{"compound": "surface site with coordination number 5 on α-AlF3(01-12)", "system": "ligand transfer F* + Si(CH3)4 → CH3* + SiF(CH3)3, which hands CH3 to a top Al atom (originally bonded to 5 F), 1.92 nm² slab cell", "method": "ωB97M-V//r2SCAN+rVV10", "remark": "r2SCAN+rVV10 missed its lab check on barriers", "activation barrier (from the adsorbed state) [eV]": 1.20, "transition-state energy (relative to the separated reactants) [eV]": 0.31, "reverse barrier (from the adsorbed products) [eV]": 0.94, "overall barrier (largest rise from any state to a later one, desorption included) [eV]": 2.04}
{"compound": "Li–Bi pair (neutral atoms, isolated)", "system": "lowest state found, referenced to the free atoms", "method": "scalar-relativistic LDA", "remark": "not checked against measurements; lacks spin-orbit coupling, which matters here", "interaction energy (2.2 Å apart) [eV]": -1.327, "interaction energy (2.4 Å apart) [eV]": -1.763}
{"compound": "freestanding (001)-oriented HfO2 thin film 6 cation layers thick, cut from the ferroelectric orthorhombic Pca2_1 phase", "system": "biaxially strained by +3%, bare surfaces, polar axis [001], surface polarity assigned as cut", "method": "PBEsol on r2SCAN+rVV10 geometries", "remark": "not checked against measurements; the film left that phase as it relaxed, and what it became depends on the search", "excess energy per surface area (mean of both faces, relative to the equally strained crystal) [J/m²]": 1.337, "energy relative to the bulk monoclinic (P21/c) phase without strain [meV per cation]": 526.1, "vacuum level at the polarization's positive face minus that at its negative face [eV]": 0.00}
{"compound": "a C dangling bond (backed by three Si) near the interface of Al2O3 on 4H-SiC(0001)", "system": "1.0 Å into the 4H-SiC from interface 2, the C face, (000-1), of 4H-SiC against Al2O3, total charge +1, reaction: C-H → bare C + H in a nearby bond", "method": "r2SCAN", "remark": "one path at one site in one model; the products have a lower arrangement; the same calculation in HSE06 missed its lab check", "reverse barrier [eV]": 1.81}
{"compound": "gaseous SeH(NH2)⁺", "system": "doublet, cation of: amidohydridoselenium", "method": "ωB97X-D3(BJ)", "Se-H distance (center to ligand) [Å]": 1.472, "Se-N distance [Å]": 1.751, "H-Se-N angle [degrees]": 95}
{"compound": "SiO2 glass of ordinary density modelled by the bond-switching method", "system": "one H2 molecule, bottleneck geometry for a single cell: centre to nearest atom of the empty glass 2.13 Å, ring composition 9 Si and 9 O, shortest guest–glass separation H···O 2.24 Å", "method": "r2SCAN+rVV10", "remark": "the glass is a bond-switching model", "length of the hop over the barrier [Å]": 6.0, "largest net move of an atom of the glass in the hop over the barrier [Å]": 0.0, "barrier of that single hop from its shallower side (at coarser settings) [eV]": 0.53, "barrier of that single hop from its deeper side (at coarser settings) [eV]": 0.53}
{"compound": "N-for-O substitution in amorphous In-Ga oxide with 1 In to every 2 Ga", "system": "on the oxygen site formerly bound to gallium at 1.85 and 2.21 Å and to indium at 2.12 and 2.19 Å", "method": "DD-PBE0", "remark": "a learned potential made the glass; not checked against measurements, and a related check on crystals missed; one site in one model", "reaction energy of filling the O vacancy (negative if favourable) (from ½N2, charge 0 when empty and -1 when filled, Fermi level at the conduction band minimum) [eV]": -1.43, "reaction energy of filling the O vacancy (negative if favourable) (from ½N2, charge +2 when empty and -1 when filled, Fermi level at the conduction band minimum) [eV]": -3.16}
{"compound": "clean Si(001)-2×1", "system": "reaction SiH3CH3(g) → SiH2CH3* + H* (dissociative adsorption) at the two atoms of one dimer (bare Si and bare Si), 2.36 nm² cell", "method": "transition-state theory on RPBE//r2SCAN+rVV10", "remark": "r2SCAN+rVV10 missed its lab check on barriers", "log10 of the rate of crossing the barrier in s⁻¹ (from the gas at 1 Torr, per free site, 400 °C)": -0.7, "log10 of the rate of crossing the barrier in s⁻¹ (from the gas at 1 Torr, per free site, 600 °C)": 0.0, "log10 of the rate of crossing the barrier in s⁻¹ (from the gas at 1 Torr, per free site, 800 °C)": 0.4, "log10 of the rate of crossing the barrier in s⁻¹ (from the gas at 1 Torr, per free site, 1000 °C)": 0.7}
{"compound": "amorphous Al2O3 with 7.2 OH groups/nm²", "system": "surface O atom (bonded to H, and to C of the adsorbate; donating an H bond to O; 1.1 Å below the adsorbate-free surface's top heavy atom) beside reacted HCHO (turned into CH3O2 (with OH from the slab, on Al)), coverage 0.90 × 10¹⁴ cm⁻²", "method": "HSE06 ΔSCF on r2SCAN+rVV10 geometries", "remark": "one small patch, and a learned potential made the glass; the surface is metastable, as it has a lower form; other products may be lower", "core-level O 1s binding energy (from the vacuum level of the adsorbate-free surface, calibrated to one measured line) [eV]": 537.68, "core-level O 1s binding-energy shift (relative to the substrate's own line) [eV]": 1.69}
{"compound": "thermal ALD of Ir on Ir(111) from Ir(C2H4)2Cp, then (CH3)2NNH2", "system": "doses: 10 Pa for 2 s then 100 Pa for 10 s, with 5 s purges", "method": "a mean-field microkinetic model on RPBE//rev-vdW-DF2 (worse than guessing on published processes)", "remark": "this model missed its lab check; the model has no sink for the precursor's carbon, so any that stays limits growth; no growth of Ir, with solid C favoured; that may be false, as this functional puts deposition too far uphill", "net Ir growth per cycle (100 °C) [atoms/nm²]": 0.00, "net Ir growth per cycle (200 °C) [atoms/nm²]": 0.00}
{"compound": "Lu5Ir2", "space_group": "C2/c, monoclinic", "system": "crystal structure from r²SCAN, cell edges b, c, a in order of increasing length", "method": "r2SCAN", "mean Fermi velocity [×10⁵ m/s]": 2.28}
{"compound": "clean (10-10) surface of wurtzite ZnO", "system": "Hf atom (in Cl3Hf; bonded to 3 Cl, and to 2 O of the surface) of the adsorbed product of the step HfCl4 → HfCl3* + Cl*, coverage 0.75 × 10¹⁴ cm⁻²", "method": "PBEsol ΔSCF on r2SCAN+rVV10 geometries", "remark": "not checked against measurements; the product may have lower forms; less sure, as electrons probably drifted into a level that the hole pulls down; less sure for a transition metal in a compound", "core-level Hf 4f7/2 binding-energy shift (relative to Hf bonded to 4 Cl in gaseous HfCl4) [eV]": -1.69}
{"compound": "gas-phase ion-pair formation e⁻ + FeCp(SiH3)(CO)2 → FeCp(SiH3)(CO)⁻ + CO⁺ + e⁻", "method": "B2GP-PLYP-D3(BJ)//ωB97X-D3(BJ)", "remark": "not checked against measurements; the double hybrid and the other functionals disagree; spin-contaminated", "thermochemical threshold energy at 0 K [eV]": 15.91}
{"compound": "beta-Si3N4", "system": "complex formed by C replacing N and P replacing Si, q = +1, point group Cs", "method": "RPBE at r2SCAN's lattice", "mean distance from P to 3 N neighbours (for the defect's P) [Å]": 1.670, "bond length C-P (at the defect) [Å]": 1.738}
{"compound": "SrTiO3 in the perovskite structure with 1 La and 1 Sc substituting for Sr and Ti, respectively, per 8 f.u.", "system": "1 SQS cell, stress = 0", "method": "PBEsol", "remark": "not checked against measurements", "energy relative to 0.875 perovskite SrTiO3 + 0.125 perovskite LaScO3 [meV per formula unit]": 23.4}
{"compound": "gas-phase reaction CoCp(CO) + cyclo[NHSiH2NHSiH2] → CoH(cyclo[NSiH2NHSiH2])Cp(CO)", "system": "second reactant: a molecular model of a silazane ring of two Si; surface modeled: silicon nitride", "method": "ωB97X-D3(BJ)", "Hirshfeld charge on the Co in the product [e]": 0.12}
{"compound": "gas-phase reaction BMe3 + H2S → BMe2(SH) + CH4", "method": "PBE0-D3(BJ)", "remark": "not checked against measurements", "reaction enthalpy at 298 K [kJ/mol]": -85.4, "reaction entropy at 298 K and 1 bar [J/(mol K)]": -16}
{"compound": "F-covered monoclinic ZrO2(-111), 18.0 F atoms/nm²", "system": "reaction Zr* + 4 F* + Zn(C2H5)2(g) → Zr vacancy + ZrF3(C2H5)(g) + ZnF(C2H5)(g) at a top Zr atom (originally bonded to already come out onto the surface, 6.4 Å from its site, and has 6 F), 1.33 nm² cell of a rebuilt version of the surface", "method": "ωB97M-V//r2SCAN+rVV10", "remark": "r2SCAN+rVV10 missed its lab check on which materials etch; the surface has many rebuilt forms, and lower ones may exist; the surface is metastable, as it has a lower form", "overall reaction energy per atom removed [eV]": 3.68}
{"compound": "pristine W(110)", "system": "reaction MoO2(acac)2 → C10H13MoO6* + H* (by C-H scission; MoO2(acac)2 = bis(acetylacetonato)dioxomolybdenum), in-plane cell area 1.48 nm²", "method": "RPBE//r2SCAN+rVV10", "remark": "not checked against measurements; other bonds change too", "reaction energy (from the separated reactants to the adsorbed products) [eV]": -2.96}
{"compound": "otherwise H-covered Ge(110)", "system": "loss peak (mostly the Ge-H stretch of GeH bonded to three Ge; the lower in wavenumber of 2 such) in the infrared difference spectrum (after less before, reacting groups only, field normal to the surface, 20 cm-1 line width) of the step H2S(g) → SH* + H* (at two bonded surface atoms (bare Ge and bare Ge)), 1.4 nm² cell", "method": "r2SCAN+rVV10", "remark": "the product may have lower forms", "harmonic wavenumber [cm-1]": 2019}
{"compound": "a 3-layer stack of WS2 in AbA BcB CbC stacking", "system": "sites lettered from the bottom, anions in capitals", "method": "rev-vdW-DF2", "remark": "not checked against measurements", "lattice constant (fixed at the lone layer's) [Å]": 3.170, "interlayer binding energy (per interface) [meV/Å²]": 22.61, "electrostatic potential step (vacuum above minus below) [mV]": -61.1, "out-of-plane 2D polarization (positive upward) [pC/m]": -0.541}
{"compound": "Re2P", "space_group": "Pnma, orthorhombic", "system": "geometry optimized at the r²SCAN level, axis convention b < a < c", "method": "PBEsol + Boltzmann transport with a constant mean free path", "remark": "not checked against measurements", "transverse orbital magnetoresistance Δρ/ρ (averaged over three axes, with field times mean free path at 100 T nm) [%]": 1.2, "transverse orbital magnetoresistance Δρ/ρ (averaged over three axes, with field times mean free path at 1000 T nm) [%]": 24, "longitudinal orbital magnetoresistance Δρ/ρ (averaged over three axes, with field times mean free path at 100 T nm) [%]": 0.51, "longitudinal orbital magnetoresistance Δρ/ρ (averaged over three axes, with field times mean free path at 1000 T nm) [%]": 9.7}
{"compound": "TiSi2", "space_group": "Cmcm, orthorhombic", "system": "native Ti interstitial, most favourable hollow-site position identified, excluding dumbbell configurations", "method": "RPBE + dilute-defect thermodynamics", "remark": "not checked against measurements", "effective (Arrhenius) formation energy at 300 °C (stoichiometric crystal) [eV]": 5.30, "effective (Arrhenius) formation energy at 300 °C (0.2 at.% excess Si) [eV]": 6.11, "effective (Arrhenius) formation energy at 300 °C (0.2 at.% excess Ti) [eV]": 3.78}
{"compound": "amorphous InGaZnO4 (cooled at 270 K/ps)", "system": "Ga atom (bonded to 4 O; 3.95 Å from the defect) at an O vacancy (charge +2; the missing O was bonded to 1 In, 2 Ga and 1 Zn; nearest metals Ga at 2.1 Å, In at 2.2 Å, Ga at 2.3 Å, Zn at 2.4 Å and Ga at 3.6 Å)", "method": "LAK on r2SCAN geometries", "remark": "such values missed their lab check; a learned potential made the glass", "quadrupole coupling C_Q of ⁷¹Ga [MHz]": -9.9}
{"compound": "GaSb", "space_group": "F-43m, cubic", "system": "(111) intrinsic stacking fault, n-type, carrier concentration 2×10²⁰ cm⁻³", "method": "HSE06 on r2SCAN geometries", "remark": "not checked against measurements", "fault energy [mJ/m²]": 44.0}
{"compound": "reaction [Ti(OH)4(H2O)2] + C2H2O4 ⇌ [Ti(C2O4)(OH)2(H2O)2] + 2 H2O in aqueous solution", "system": "ligand, in any protonation state: oxalate", "method": "r2SCAN-D4/SMD//B3LYP-D4 with 12 explicit outer waters", "remark": "not checked against measurements, and ωB97M-V/SMD's mean absolute error on binding constants is 1.8 log units", "log10 of the equilibrium constant at 25 °C": 11.4}
{"compound": "cubic zinc-blende GaN with 25% of the cations substituted by Ca and 25% by Zr", "system": "fully relaxed, single Ga24Ca12Zr12N48 SQS", "method": "r2SCAN", "remark": "not checked against measurements", "lattice constant a [Å]": 4.812}
{"compound": "the aqueous cleavage of the Si-Si bond of SiH2(OH)-Si(GeH3)3 (a cluster model of SiGe) by F⁻", "system": "3 further explicit waters, etchant at 1 mol/L, associative path", "method": "r2SCAN-D4/SMD//B3LYP-D4", "remark": "this method missed its lab check; in ωB97M-V/SMD it lies below a neighboring minimum, so is no barrier from that side", "Gibbs energy of the second transition state relative to the separated reactants (Si-Si breaks, 25 °C) [kJ/mol]": 30.4}
{"compound": "an isolated pair of neutral Zn and As atoms", "system": "lowest electronic state found", "method": "scalar-relativistic r2SCAN", "highest occupied orbital energy (0.25 Å apart) [eV]": -1.35, "highest occupied orbital energy (0.3 Å apart) [eV]": -1.48, "highest occupied orbital energy (0.35 Å apart) [eV]": -5.18, "highest occupied orbital energy (0.4 Å apart) [eV]": -4.12, "highest occupied orbital energy (0.45 Å apart) [eV]": -4.25, "highest occupied orbital energy (0.5 Å apart) [eV]": -2.94}
{"compound": "1st TS of Si-O scission in SiO2 wet etching (etchant H3PO4, water solvent, cluster model Si(OH)2F-OSiH3)", "system": "3 further explicit waters, etchant at 1 mol/L, associative path; at this point: Si-O forms", "method": "ωB97M-V/SMD//B3LYP-D4", "Si-O Wiberg bond order (bond to the leaving group)": 0.74, "intrinsic atomic orbital charge on the central Si [e]": 1.97, "intrinsic atomic orbital charge on the leaving O [e]": -1.01, "Si-O Wiberg bond order (forming bond)": 0.19}
{"compound": "SiF3(SH)⁺ → SiF3⁺ + SH (gas phase)", "method": "ωB97M-V//ωB97X-D3(BJ)", "remark": "not checked against measurements", "dissociation energy at 0 K [eV]": 2.56}
{"compound": "wurtzite AlN containing 41.7 at.% gadolinium relative to total cations", "system": "cell relaxed to zero stress, single Al28Gd20N48 SQS, lowest-energy polarization inversion path found with no imposed uniformity, 48 f.u.", "method": "r2SCAN+rVV10", "remark": "4f levels left out", "volume per cation site (at the transition state) [Å³]": 27.24, "c/a ratio (at the transition state)": 1.536, "calculated band gap (at the transition state) [eV]": 2.23}